First-principles data

LaIr2PdAl4(10-10) (space group No. 166), 3.7 Å film
functional: PET-OMAD-S (machine-learned potential)
γ_surf: 1.7 J m⁻²

ScCoCuIn(1 1 0) (space group No. 216), 8.8 Å film
functional: r2SCAN meta-GGA
remark: doubtful: it includes the strain energy of another functional's geometry
γ_surf: 1.5 J m⁻²

MoPd4(10-11) (space group No. 166), 9.5 Å film
functional: DFT (PBEsol)
γ_surf: 2.1 J m⁻²

Sr6N2OF3(0 1 0) (space group No. 12), 11.1 Å film
functional: DFT-LDA
remark: doubtful: it includes the strain energy of another functional's geometry
γ_surf: 0.9 J m⁻²

Lu2O3 (space group R-3c), (0001) surface, 4.9 Å film
functional: HSE06 hybrid DFT
γ_surf: 1.5 J m⁻²

Rb2NaIrCl6 (space group P-3m1), (11-20) surface, 7.0 Å film
functional: BLYP
remark: doubtful: it includes the strain energy of another functional's geometry
γ_surf: 0.1 J m⁻²

LaIrRhSb2(1 0 0) (space group No. 129), 6.8 Å film
functional: HSE06 hybrid DFT
remark: doubtful: it includes the strain energy of another functional's geometry
γ_surf: 1.1 J m⁻²

BaMgY2O5 (space group Immm), (100) surface, 5.6 Å film
functional: HSE06 hybrid DFT
γ_surf: 1.4 J m⁻²

InAl2N3 (space group Cc), (010) surface, 9.7 Å film
functional: DFT-LDA
remark: doubtful: it includes the strain energy of another functional's geometry
γ_surf: 2.1 J m⁻²

TiVRuSn(1 1 0) (space group No. 216), 6.7 Å film
functional: r²SCAN+D3(BJ)
γ_surf: 2.4 J m⁻²

Pt3Cu7(0 1 0) (space group No. 12), 3.7 Å film
functional: HSE06 hybrid DFT
remark: doubtful: it includes the strain energy of another functional's geometry
γ_surf: 1.6 J m⁻²

Ba2AuCu(0 1 0) (space group No. 38), 9.1 Å film
functional: PET-OMAD-S (machine-learned potential)
γ_surf: 0.5 J m⁻²

Hf2Mo3Si4 (space group P21/c), (010) surface, 6.7 Å film
functional: rev-vdW-DF2
remark: doubtful: it includes the strain energy of another functional's geometry
γ_surf: 2.6 J m⁻²

Co(0001) (space group No. 191), 10.4 Å film
functional: DFT-LDA
remark: doubtful: it includes the strain energy of another functional's geometry
γ_surf: 2.8 J m⁻²
lab value: Co (phase not stated): mean surface energy 1.95 J/m² (at melting point)

LuNiAl2(0 0 1) (space group No. 63), 13.5 Å film
functional: DFT (PBEsol)
γ_surf: 2.0 J m⁻²

Zr3S(0 1 0) (space group No. 63), 5.0 Å film
functional: mBEEF
remark: doubtful: it includes the strain energy of another functional's geometry
γ_surf: 1.7 J m⁻²